Computed values

ZnH2CdO2Cl2 (P3m1) by DD-RSH-CAM => computed lowest direct band-gap energy E_dir 5.837 eV
MgZr2N (C2/m) by PET-OMAD-S (machine-learned potential) (remark: doubtful) => average volume per atom 17 Å3/atom
Ga3AlPAs3 (P3m1), (0001) in-plane biaxial strain of +2%, no out-of-plane cell relaxation by PET-OMat-S+D3(BJ) (machine-learned potential) (remark: without LO-TO splitting) => highest optical phonon frequency at Γ 364 cm⁻¹
SrMgAu2In2 (P-3m1) by HSE06 => ΔHf -0.5 eV per atom
Mg3TaPd4 (P4/mmm), at the lattice parameters of Mg3HfPd4 by mBEEF => electronic density of states near the Fermi level (within about 0.2 eV) 0.619 states/eV per atom
TaRh2Zn (I4/mmm) by PET-OMAD-S (machine-learned potential) => ΔHf -0.6 eV per atom
NaCdIrH6 (F-43m) by PBEsol => minimum optical phonon frequency ω_min at the Γ point (imaginary modes negative) 70.09 cm⁻¹, ε∞ (isotropic average) 5.176, direction-averaged n(0) 2.275, birefringence Δn (ne − no) 0.000
Ruddlesden–Popper Sr3Ti2O7, biaxially strained by +1.6% in the (001) plane by revM06 => computed band gap Eg 5.4 eV; vs experimental value: unstrained Sr3Ti2O7 (layered perovskite, I4/mmm): band gap = 3.2 eV
TaPd (P4/nmm), biaxially strained by +3% in the (001) plane by LDA => electronic density of states near the Fermi level (within about 0.2 eV) 0.619 states/eV per atom, avg. Fermi velocity vF 4.068 10⁵ m/s
MgTi2Zn (P4mm) by HSE06 => ΔHf -0.1 eV per atom
NaAgPtBr6 (P312) by SevenNet-0 (machine-learned potential) => minimum optical phonon frequency ω_min at the Γ point (imaginary modes negative) 21.47 cm⁻¹
RhCu3 (Pmmm) by SCAN+rVV10 => electronic density of states near the Fermi level (within about 0.2 eV) 0.861 states/eV per atom, avg. Fermi velocity vF 3.399 10⁵ m/s
WCuIrRh (I-4m2) by PET-OMat-S (machine-learned potential) => average volume per atom 14 Å3/atom
Rb3NbSeTe3 (R3m), biaxially strained by +2.4% in the (0001) plane by PBEsol => computed lowest direct band-gap energy E_dir 1.231 eV
As3AlN3P (P3m1) by HSE06 => electronic density of states near the Fermi level (within about 0.2 eV) 0.188 states/eV per atom
NbRh5 (Cmmm), biaxially strained by +1.2% in the (001) plane by MS1 => computed band gap Eg 0.0 eV